First-principles data

cubic copper (Fm-3m, #225), suspended (110)-oriented film, 0.76 nm in thickness,, 6 atomic planes, ordered array of 5.5 H adatoms per nm² on the upper surface
functional: RPBE on rescaled r2SCAN geometries
remark: not checked against measurements
adsorption energy per H atom (against ½ H2, negative if bound, without zero-point energy): -0.06 eV